gaseous BHCl, name: chlorohydridoboron | r²SCAN-D4//ωB97X-D3(BJ) | adiabatic IP: 7.76 eV
In-Ga-Zn oxide (amorphous, 1:2:1 metal atomic ratio), Ga atom (bonded to 4 O at 1.82 to 1.94 Å), quenched sample no. 3, free of defects | r²SCAN with semicore states (remark: such values missed their lab check; a learned potential made the glass) | ⁷¹Ga quadrupole coupling C_Q (eQV_zz/h): 21.7 MHz
substitutional O at a lattice site 1.7 Å below the ferromagnetic Ni(100) surface, structural relaxation displaces oxygen from the site | r²SCAN+rVV10 on rescaled rev-vdW-DF2 geometries (remark: the same calculation in rev-vdW-DF2 missed its lab check on pure metals) | substitutional incorporation energy of O from H2O gas, with H2 released and the displaced Ni placed in ferromagnetic solid Ni: 0.44 eV | ΔE_seg (this site minus the equivalent site at 5.2 Å depth): -2.56 eV
bridged organosilica glass (SiCOH) with 25% CH2 and 75% O bridges (simulated as Si32C16O48H32), reaction Si-O + NH3 → Si-NH2 + H-O of one molecule with one Si-O bond, attack at the Si of one SiO4 unit, 1.62 Å bond taken as typical, leaving O shared by 2 Si with a bridging angle of 144° | r²SCAN on r²SCAN+rVV10 geometries (remark: not checked against measurements; the glass is a bond-switching model) | energy of the pre-reaction complex relative to the gas-phase molecule and the bare glass: 0.08 eV
H2O on the unpassivated, Ti-terminated (111) surface of TiN, coverage 1.08 per nm², reacted: split into OH (on Ti) and H (on Ti), 1 O-H bond opened | rev-vdW-DF2 (remark: the same calculation in r2SCAN+rVV10 missed its lab check; other products may be lower) | adsorption energy of the reacted state relative to the gas-phase molecule (negative if exothermic): -4.02 eV
atomic N adsorbed on Ir(111) precovered with 13.6 F per nm², 1.03 nm² cell | rev-vdW-DF2 (remark: this method missed its lab check on clean surfaces) | energy of formation from NH3(g) and H2(g): 1.66 eV | coverage-induced change in adsorption energy from the clean surface (positive if weaker): 1.16 eV
bare amorphous InGaZnO4, Si atom (bonded to 3 H and N; Si-N 1.74 Å) of intact adsorbed trisilylamine, coverage 0.86 per nm² | r²SCAN ΔSCF on r²SCAN+rVV10 geometries (remark: not checked against measurements; one small patch, and a learned potential made the glass; at best metastable, as a reacted form is lower) | Si 2p3/2 binding energy shift relative to Si bonded to 3 H and N in gas-phase SiH3(NSi2H6): -0.17 eV | initial-state part of the Si 2p3/2 shift (relative to Si bonded to 3 H and N in gaseous SiH3(NSi2H6)): 1.15 eV | final-state (screening) part of the Si 2p3/2 shift (relative to Si bonded to 3 H and N in gaseous SiH3(NSi2H6)): -1.32 eV
tetragonal Mg-Al compound MgAl2 (I4_1/amd, no. 141), orientation-averaged, single crystal, diffuse surface scattering (p = 0) | r²SCAN + a Boltzmann size-effect model (remark: not checked against measurements; its bulk resistivity comes from a calculation that missed its lab check) | thin-film resistivity at 295 K and 5 nm thickness: 12.8 μΩ·cm | thin-film resistivity at 295 K and 10 nm thickness: 9.42 μΩ·cm | thin-film resistivity at 295 K and 20 nm thickness: 7.54 μΩ·cm | thin-film resistivity at 295 K and 50 nm thickness: 6.39 μΩ·cm
Cl-for-Si substitution at the Σ5 (310)[001] STGB of fluorite CoSi2, 1 solute atom per 0.89 nm² | RPBE (remark: not checked against measurements; a lower, rearranged form isn't counted; the host has moments that may be an artifact; the fracture surfaces are metastable) | Rice-Wang change in work of separation per solute atom, solute left in its as-cleaved position (negative if embrittling): -2.41 eV
interstitial O atom at the 48.9° asymmetric Σ51 grain boundary (1 -4 0)/(-10 -2 7) of bcc Mo, site no. 115 of 121 in order of increasing energy from a machine-learning potential, 0.81 solutes per nm² | r²SCAN + Landauer transport (remark: this method missed its lab check on pure metals' clean boundaries) | segregation-induced change in GB specific resistance: 0.036 fΩ m² | RA product: 1.06 fΩ m² | mean probability of electron backscattering into the (1 -4 0) grain for incidence from that grain: 57.2 % | mean probability of electron backscattering into the (-10 -2 7) grain for incidence from that grain: 55.1 % | area-normalized Landauer conductance: 0.5320 ×10¹⁵ S/m²
otherwise clean Ge(001)-2×1, reaction Cl* + H* → HCl(g) (recombinative desorption) at the two atoms of one dimer (Ge-Cl and Si-H), 2.56 nm² cell | r²SCAN+rVV10 (remark: not checked against measurements) | reaction energy with products at infinite separation: 2.30 eV | reaction energy to the adsorbed products, before desorption: 2.06 eV | desorption energy of the volatile product: 0.24 eV
stack of nitrided SiO2 on Si(001), interface no. 1 | HSE06 (remark: one small model of the interface; this method missed its lab check) | valence-band offset between Si and amorphous SiO2, positive when the Si VBM is higher: 3.81 eV | conduction band offset (CBO) of amorphous SiO2 relative to Si, positive if the amorphous SiO2 CBM is higher: 2.53 eV
cubic diamond (carbon), substitutional phosphorus | r2SCAN | unpaired electron count at charge +1: 0.0 | unpaired electron count at charge 0: 1
OH/H-terminated Si(100)-(2×1), one OH and one H per dimer, with the OH groups all on one side of the row, etch step (*Si)2(*SiH)Si(OH) + HF(g) + HF(g) → (*Si)2(*SiH)SiF + HF(g) + H2O(g) (HF replacing OH, with a second HF as the proton's relay), periodic surface cell, 1.18 nm² in area | ωB97M-V//r²SCAN+rVV10 (remark: r2SCAN+rVV10 missed its lab check on barriers; a barrierless path may exist; a higher saddle may lie on the way; the saddle covers only a later part of the step; the saddle covers only part of the step) | activation energy of the reverse reaction, measured from the adsorbed products: 0.58 eV
Mo_5 cluster on β-Si3N4(10-10) with 4.5 NH2 and 4.5 NH groups per nm², most stable configuration found, no reaction with the surface | PBEsol (remark: the same calculation in r2SCAN+rVV10 missed its lab check; rests on an intact structure that is metastable against reacting with the surface) | fragmentation energy, N → 3 + 2 atoms, both fragments adsorbed: 4.38 eV
wurtzite gallium(III) nitride, interstitial hydrogen next to a phosphorus substitutional on nitrogen, charge 0, spin 1/2, about Cs symmetry, nucleus: H with 1 P at 1.69 Å, part of the defect and with the most spin | HSE06 (remark: this charge is never the stable one) | isotropic component of the ¹H hyperfine tensor: 700 MHz | ¹H dipolar hyperfine coupling T (A∥ = a_iso + 2T): 1.97 MHz | net spin within the atom's Voronoi cell: 0.360 electrons | integrated s spin density inside the atomic PAW sphere: 0.180 electrons | p-orbital spin population in the atom's PAW sphere: 0.001 electrons
hexagonal carborundum (P6_3mc, no. 186), Si recoil, 4H structure, one of the nonequivalent lattice sites, 4-fold coordinated by C, 192-atom simulation cell, T = 0 K, initial velocity along [1 -0.01 -0.99 -0.23] at 4° to a nearest-neighbor direction, aimed 0.1 Å wide of the C atom 1.9 Å ahead | r²SCAN molecular dynamics (remark: not checked against measurements) | stored defect energy after relaxation (20.6 eV PKA): 10.71 eV
W(CH3)6/t-WSi2(112) (Si-terminated) | detailed balance with unit sticking on r²SCAN+rVV10//rev-vdW-DF2 (remark: the same calculation in rev-vdW-DF2 missed its lab check on binding energies) | desorption rate constant at 200 °C, log10(k/s⁻¹): 10.7 | desorption rate constant at 300 °C, log10(k/s⁻¹): 11.6 | desorption rate constant at 400 °C, log10(k/s⁻¹): 12.3
reaction Al(N(CH3)2)2(acac)* → Al(N(CH3)2)(acac)* + N(CH3)2* on Al-terminated θ-CuAl2(001), acac: acetylacetonate | r²SCAN+rVV10//rev-vdW-DF2 (remark: the same calculation in rev-vdW-DF2 missed its lab check) | activation barrier relative to the adsorbed reactant: 1.40 eV | transition-state energy relative to the gas-phase reactant: -1.62 eV
Al(Me-amd)Cl2 on IrAl(110), mixed Al/Ir termination, Me-amd: N,N'-dimethylacetamidinate | detailed balance with unit sticking on optB88-vdW//rev-vdW-DF2 (remark: the same calculation in rev-vdW-DF2 missed its lab check on binding energies) | desorption rate constant at 200 °C, log10(k/s⁻¹): -1.0 | desorption rate constant at 300 °C, log10(k/s⁻¹): 2.8 | desorption rate constant at 400 °C, log10(k/s⁻¹): 5.4
OH-terminated a-WO3 (4.1 OH/nm²) as a model for tungsten native oxide, inhibitor layer of acetic acid (bound by AcOH + OH* → C2H3O2* + H2O), 1.46 nm² of surface per supercell | optB88-vdW//r²SCAN+rVV10 (remark: r2SCAN+rVV10 missed its lab check on layers' densities and losses; another form might fill its gaps; one patch of a glass that a learned potential made) | reaction energy per additional molecule on increasing the coverage from 2.7 to 3.4 nm⁻²: 0.23 eV | reaction energy per additional molecule on increasing the coverage from 3.4 to 4.1 nm⁻²: 0.42 eV
elementary step cyclo[C(CC)CCC(CH2)CHCH]* → cyclo[C(CC)CCC(CH)CHCH]* + H* on the Ru(10-15) surface | RPBE//rev-vdW-DF2 (remark: not checked against measurements) | ΔEr (each adsorbed species calculated separately): 0.41 eV
amorphous SiO2 with 4.1 OH per nm², O atom (in CH2O; bonded to C, and to Si of the surface) of reacted HCHO (inserted into a surface Si-O bond), coverage 0.69 per nm² | r²SCAN+rVV10 (remark: one small patch, and a learned potential made the glass; the surface is metastable, as it has a lower form; other products may be lower) | bonded O–C distance: 1.39 Å | O(adsorbate)-Si(surface) bond distance: 1.63 Å | height above the topmost non-hydrogen atom of the adsorbate-free surface: -2.2 Å
solid C8H28N8Si (SMILES CN(C)N[Si](NN(C)C)(NN(C)C)NN(C)C), molecular crystal, space group P2/c, 4 formula units per primitive cell | rev-vdW-DF2 (remark: this method missed its lab check on differences between like compounds; this functional's sublimation energies depend on the pseudopotentials) | E_sub (no ZPE or thermal corrections): 123.8 kJ mol⁻¹ | heat of sublimation at 298 K (approximated as static energy − 2RT): 118.9 kJ mol⁻¹ | energy required to separate the crystal into isolated molecules frozen at their crystal geometry: 127.9 kJ mol⁻¹ | conformational energy change from the in-crystal to the relaxed gas-phase geometry: -4.1 kJ mol⁻¹